First-principles data

ωB97X-D3(BJ) run on the gas-phase protolysis Al(C2H5)I2 + HI → AlI3 + C2H6 finished: reaction entropy at 298 K and 1 bar = -15.5 J/(mol K), zero-point contribution to the reaction enthalpy = 14.4 kJ/mol
ωB97X-D3(BJ) run on gas-phase reaction WF6 + Si(OSiH3)3 → WF5 + SiF(OSiH3)3, second reactant: a molecular model of an E′ centre, which is a threefold Si with an unpaired electron; surface modeled: silica finished: reaction entropy at 298 K and 1 bar = 19.8 J/(mol K)
ωB97X-D3(BJ) run on vapor-phase conversion of SiH2I2 and SnCl4 into SiHClI2 and SnHCl3 by exchange of ligands finished: reaction entropy at 298 K and 1 bar = 16.6 J/(mol K), zero-point contribution to the reaction enthalpy = -1.6 kJ/mol
ωB97X-D3(BJ) run on oxidative addition reaction NiCl2 + H2S → NiH(SH)Cl2 in the gas phase (remark: spin-contaminated; a species has a lower, rearranged form) finished: reaction entropy at 298 K and 1 bar = -124.9 J/(mol K), zero-point contribution to the reaction enthalpy = 1.9 kJ/mol
ωB97X-D3(BJ) run on gas-phase reaction Ir(Me-amd)(CO)2 + NH2 → Ir(CH3NC(CH3)NCH2)(CO)2 + NH3, Me-amd: N,N'-dimethylacetamidinate finished: reaction entropy at 298 K and 1 bar = -16.5 J/(mol K), zero-point contribution to the reaction enthalpy = 8.1 kJ/mol
ωB97X-D3(BJ) run on vapor-phase conversion of Ti(C2H5)Cl3 and Zn(C2H5)2 into Ti(C2H5)2Cl2 and Zn(C2H5)Cl by exchange of ligands finished: reaction entropy at 298 K and 1 bar = -5.5 J/(mol K), zero-point contribution to the reaction enthalpy = -2.3 kJ/mol
ωB97X-D3(BJ) run on the gas-phase reaction Ru(acac)2(CO) + SiH3NHSiH3 → RuH(N(SiH3)2)(acac)2(CO), second reactant: a molecular model of an imide bridge; surface modeled: silicon nitride; acac: acetylacetonate (remark: a species has a lower, rearranged form; the path may end in a higher isomer of the product) finished: reaction entropy at 298 K and 1 bar = -201.0 J/(mol K), zero-point contribution to the reaction enthalpy = 1.1 kJ/mol
ωB97X-D3(BJ) run on protolysis SnCl2 + (CH3)2NNH2 → Sn(CH3N(CH3)NH)Cl + HCl (gas phase) finished: reaction entropy at 298 K and 1 bar = -29.4 J/(mol K), zero-point contribution to the reaction enthalpy = -13.7 kJ/mol
ωB97X-D3(BJ) run on gas-phase ligand exchange CoCl2 + Al(N(CH3)2)3 → Co(N(CH3)2)Cl + Al(N(CH3)2)2Cl finished: reaction entropy at 298 K and 1 bar = 46.1 J/(mol K), zero-point contribution to the reaction enthalpy = -1.8 kJ/mol
ωB97X-D3(BJ) run on gas-phase ligand exchange SiH2(CH3)(N(CH3)2) + BH3 → SiH3N(CH3)2 + BH2CH3 finished: reaction entropy at 298 K and 1 bar = 25.9 J/(mol K), zero-point contribution to the reaction enthalpy = 1.8 kJ/mol
ωB97X-D3(BJ) run on gas-phase conversion of Ti(CH3O)2Cl2 to Ti(CH3O)3Cl via protonolysis by CH3OH with release of HCl finished: reaction entropy at 298 K and 1 bar = -21.8 J/(mol K), zero-point contribution to the reaction enthalpy = -10.9 kJ/mol
ωB97X-D3(BJ) run on vapor-phase conversion of Co(CH2CHCH2)(CO)3 and SiH2I2 into CoI(CO)3 and SiH2ICH2CHCH2 by exchange of ligands finished: reaction entropy at 298 K and 1 bar = 56.4 J/(mol K), zero-point contribution to the reaction enthalpy = -9.4 kJ/mol
ωB97X-D3(BJ) run on gas-phase ligand exchange Ti(N(CH3)2)2Cl2 + SiH3N(CH3)2 → Ti(N(CH3)2)3Cl + SiH3Cl finished: reaction entropy at 298 K and 1 bar = -31.6 J/(mol K), zero-point contribution to the reaction enthalpy = -2.0 kJ/mol
ωB97X-D3(BJ) run on gas-phase reaction of Al(N(CH3)2)3 with atomic fluorine to form Al(CH3NCH2)(N(CH3)2)2 and HF finished: reaction entropy at 298 K and 1 bar = 37.6 J/(mol K), zero-point contribution to the reaction enthalpy = -12.2 kJ/mol
PBE0-D3(BJ) run on gas-phase reaction NiCl2(NCMe) → NiCl2 + MeCN, NCMe: acetonitrile (remark: this method missed its lab check) finished: reaction entropy at 298 K and 1 bar = 111 J/(mol K)
ωB97X-D3(BJ) run on gas-phase insertion Pt(MeCp)(CH3)3 + GeH2 → Pt(GeH2CH3)(MeCp)(CH3)2 finished: reaction entropy at 298 K and 1 bar = -169.2 J/(mol K), zero-point contribution to the reaction enthalpy = 15.2 kJ/mol